Calculated properties

rutile TiO2 (P4_2/mnm), Pt substituting for Ti (Pt_{Ti}), total spin moment of 1 μB in the +1 charge state and 0 μB in the 0 charge state; HISS (remark: depends on the cell's size; such values missed their lab check); reorganization energy in charge state +1, from the optimized geometry of charge state 0 0.91 eV; Huang–Rhys factor in charge state +1, starting from the geometry of charge state 0 22; 1D effective phonon energy ħΩ, charge +1, +1/0 CCD 35 meV; reorganization energy in charge state 0, from the optimized geometry of charge state +1 1.15 eV; Huang–Rhys factor in charge state 0, starting from the geometry of charge state +1 28; 1D effective phonon energy ħΩ, charge 0, +1/0 CCD 36 meV
aminated m-HfO2(001) (3.8 μ-NH2 nm⁻², 3.8 μ-OH nm⁻²), F atom (bonded to 2 Hf of the surface) of reacted MoF6 (split into F5Mo (on O) and F (on Hf)), adsorption density 0.95 nm⁻²; PBEsol ΔSCF on r²SCAN+rVV10 geometries (remark: its lab check passed, but had no case like this; the surface is metastable, as it has a lower form; other products may be lower); F 1s core-level binding energy (CLBE, from the surface's pre-adsorption vacuum level, aligned to one measured peak) 689.42 eV
ZnTe, interstitial Fe atom (Fe_{i}); r²SCAN+rVV10 with HSE06 band edges (remark: a lower state may be missing; the guest may have taken a host atom's site); minimum stable charge state -1 e
(101) surface of α-cristobalite SiO2 with a single-silanol density of 4.9 nm⁻², etch step (*O)SiF(CH3)2 + HF(g) → *OH + SiF2(CH3)2(g) (HF breaking the last Si-O back bond), 1.63 nm² surface cell; RPBE//r²SCAN+rVV10 (remark: r2SCAN+rVV10 missed its lab check on barriers); activation barrier relative to the adsorbed reactants 1.15 eV; barrier height relative to the separated reactants 0.93 eV; E_a,rev (from adsorbed products) 1.21 eV
Mn at the coincidence interface of Mo(110) with TiN(001), one solute atom per 0.84 nm², matched at 12:10 surface cells, rotated by 26.2°, TiN strained by -1.9% and -4.1%; DFT-PBEsol (remark: the same calculation in r2SCAN missed its lab check; an idealized interface, with no sites tried inside the TiN; the fracture surfaces are metastable); ΔW_sep per solute atom (Rice-Wang), solute on the Mo fracture surface, negative for embrittlement -0.27 eV
gas-phase dissociative ionization e⁻ + CrO2(OH)(OtBu) → CrO2(OH) + OtBu⁺ (rearranged) + 2 e⁻; PBE0-D3(BJ)//ωB97X-D3(BJ) (remark: not checked against measurements; the double hybrid and the other functionals disagree); thermochemical onset at 0 K 8.91 eV
AlN, Be–Be defect pair (Be_{Al}–Be_{Al}), -1 charge state, S = 1/2, symmetry close to Cs; r²SCAN on HSE06 geometries; summed spin population Σρ(Al) 0.01 electrons; summed spin population Σρ(Be) 0.00 electrons; summed spin population Σρ(N) 0.99 electrons
gaseous Hf(NMe2)2(OEt), name: bis(dimethylamido)(ethoxo)hafnium; binary-encounter-Bethe (BEB) theory on G0W0 levels//ωB97X-D3(BJ) (remark: not checked against measurements); σ_ion (total, electron impact, 8 eV) 0.723 Å²; σ_ion (total, electron impact, 10 eV) 1.87 Å²; σ_ion (total, electron impact, 12 eV) 3.41 Å²; σ_ion (total, electron impact, 15 eV) 6.45 Å²; σ_ion (total, electron impact, 20 eV) 13.1 Å²; σ_ion (total, electron impact, 30 eV) 22.4 Å²
the gas-phase dissociation Ti(SiMe3)(OMe)3⁻ → Ti(OMe)3⁻ + SiMe3; ωB97M-V//ωB97X-D3(BJ) (remark: not checked against measurements); ΔE_diss(0 K) 2.66 eV
ordered Hf0.5Zr0.5O2 (Pc), Ga–N defect pair (Ga_{Hf}–N_{O}), polar orthorhombic phase, Hf and Zr in alternate (001) planes, charge -1, spin 1/2, on the O site with 2 Hf and 1 Zr at a mean 2.11 Å, about C1 symmetry, nucleus: Ga with 1 N at 1.95 Å and 5 O at 2.00 to 2.15 Å, part of the defect, 1.95 Å from the atom with the most spin; DFT-HSE06 (remark: this charge is never the stable one); ⁶⁹Ga quadrupole coupling constant -27.2 MHz; η_EFG 0.46; net spin within the atom's Voronoi cell -0.006 electrons; PAW-sphere s spin population of the atom -0.009 electrons; atomic p spin population ρ_p (PAW sphere) -0.007 electrons; d contribution to the site's PAW-sphere spin magnetisation 0.005 electrons
RP-phase Ca5Hf4O13, stress-free, space group Cmc21; DFT-PBEsol (remark: not checked against measurements); min. optical phonon freq. at Γ (44 atoms/cell, no NAC) 55 cm⁻¹; highest optical phonon frequency at q = 0 (44-atom cell, no non-analytical correction) 783 cm⁻¹
Ga-Zn-O in the amorphous phase (Ga:Zn at. ratio 1:5), O atom (bonded to 4 Zn at 1.93 to 2.03 Å), pristine, quenched model 7; DFT-r2SCAN (remark: such values missed their lab check; a learned potential made the glass); C_Q(¹⁷O) -1.85 MHz; quadrupolar asymmetry 0.12
chlorine-terminated silicon (111) with one chlorine atom on each outermost silicon atom, F atom (bonded to Si of the surface; F-surface Si 1.61 Å) of reacted XeF2 (split into Xe (with no bond to the surface) and 2 × F (on Si)), adsorption density 0.87 nm⁻²; r²SCAN ΔSCF on r²SCAN+rVV10 geometries (remark: its lab check passed, but had no case like this; other products may be lower); F 1s core-level binding energy (CLBE, from the surface's pre-adsorption vacuum level, aligned to one measured peak) 690.42 eV
near-interface Ga dangling bond backed by three N, SiO2 on the polar faces of GaN, 0.7 Å into the GaN from interface 1, the Ga face, (0001), of GaN against SiO2, total charge 0, reaction: Ga• + HF → Ga-F + H; LC-ωPBE (remark: one path at one site in one model; not checked against measurements); reaction energy from isolated reactants to isolated products 0.50 eV
hydroxyl-terminated α-Al2O3(0001) at a bridging OH coverage of 15.3 nm⁻², Al atom (bonded to 3 I, and to 3 O of the surface) of intact adsorbed AlI3, adsorption density 0.73 nm⁻²; HSE06 ΔSCF on r²SCAN+rVV10 geometries (remark: not checked against measurements); Al 2p3/2 BE shift from Al with 3 bonded I neighbors in AlI3 vapor -2.93 eV
clean C54 TiSi2(001) surface, surface Ti atom (bonded to 7 Si, and to F of the adsorbate; level with the adsorbate-free surface's top heavy atom) beside reacted SF4 (split into S (on Si and Ti), 3 × F (on Ti) and F (on Si and Ti)), adsorption density 0.64 nm⁻²; r²SCAN ΔSCF on r²SCAN+rVV10 geometries (remark: its lab check passed, but had no case like this; the thin slab distorts; the surface is metastable, as it has a lower form; its calibration, in a metal, may not carry over; other products may be lower); Ti 2p3/2 core-level binding energy relative to E_F (calibrated against one experimental peak) 453.87 eV
amorphous Ga2O3, O atom (of a hydroxyl; neighbours Ga at 1.86 Å (which has 4 O), Ga at 1.91 Å (5 O); H at 0.991 Å; 0.99 Å from the defect) at interstitial H (charge -1; as a hydroxyl; nearest metals Ga at 2.5 Å, Ga at 2.5 Å, Ga at 2.7 Å, Ga at 3.2 Å and Ga at 3.2 Å); LAK on r²SCAN geometries (remark: such values missed their lab check; a learned potential made the glass; metals trap two of the electrons); C_Q(¹⁷O) 6.89 MHz; quadrupolar asymmetry 0.85
Mo(CH3NCH2)* on Si-terminated Mo3Si(110) precovered with 17.7 Si*/nm², surface cell area 1.35 nm²; rev-vdW-DF2 (remark: the surface itself rearranges; the search may have missed a lower arrangement of the layer); total net Bader charge summed over the adsorbate atoms -0.21 e; work function shift upon adsorption -0.61 eV; maximum harmonic vibrational wavenumber of the adsorbate 3052 cm⁻¹
Zr(NEtMe)4 adsorbed on bare GaAs(110), molecular adsorbate, areal density 0.55 nm⁻²; r²SCAN+rVV10; surface distortion energy 0.94 eV; deformation energy of the adsorbate 1.30 eV; E_int between the deformed adsorbate and surface -4.33 eV; nonlocal vdW term of the adsorption energy -1.00 eV
MgO (Fm-3m), B on Mg's site next to a vacancy of O, charge +2, Cs symmetry, local vibrational mode: the 2nd highest of 4; DFT-r2SCAN (remark: its lab check passed, but had no case like this); ¹¹B→¹⁰B isotope shift of the harmonic frequency for the defect's B atom 41.1 cm⁻¹
amorphous In2O3 (a-In2O3), O atom (of a hydroxyl; neighbours In at 2.16 Å (which has 6 O), In at 2.19 Å (5 O), In at 2.63 Å (6 O); H at 0.978 Å; 0.98 Å from the defect) at two interstitial H from a split H2 (charge 0; as one H on metal and a hydroxyl; the metals nearest to either H are In at 1.9 Å, In at 2.1 Å, In at 2.6 Å, In at 2.6 Å and In at 3.1 Å); HSE06 on r²SCAN geometries (remark: such values missed their lab check; a learned potential made the glass; includes a lasting rearrangement of the glass; the sign means little, as η is near 1); C_Q(¹⁷O) -5.24 MHz; quadrupolar asymmetry 0.98
V_Si near the interface of ZrO2/SiO2 on Si(001), interface 1, SiO2 against the upper (001) face of Si, 1.7 Å into the Si, site bonded to 4 Si, Fermi level set to the Si valence-band maximum, relative to Si; DFT-r2SCAN (remark: one site in one model; a nearby site is lower; a lower state of another sort isn't counted; includes a wider rearrangement of the stack; not converged with the cell's size; not checked against measurements); formation energy of the defect with charge q = -2 5.16 eV
cubic W (Im-3m), atomic O_ads on the (110) face, (5 4 -1) vicinal without reconstruction, 11.6 Å wide terraces separated by steps running along [1-11], step-bound O with 2-fold coordination to edge W, O–O spacing 8.2 Å along the step; DFT-PBEsol (remark: not checked against measurements); energy relative to the most stable terrace site -0.28 eV
In-Zn-O in the amorphous phase (In:Zn at. ratio 2:1), O atom (bonded to 3 In and 1 Zn; 2.86 Å from the defect) at an O vacancy (charge +2; the missing O was bonded to 2 In and 1 Zn; nearest metals Zn at 1.5 Å, In at 2.1 Å, Zn at 2.7 Å, In at 2.9 Å and Zn at 3.1 Å); DFT-r2SCAN (remark: not checked against measurements; a learned potential made the glass; without the cell's charged background, about 0.2 eV higher per unit of positive charge; with the core hole its sign may differ); O 1s binding energy shift in the initial-state approximation, relative to the O mean in the pristine film -0.41 eV; O 1s BE shift (initial state only, same atom, defective minus pristine) -0.06 eV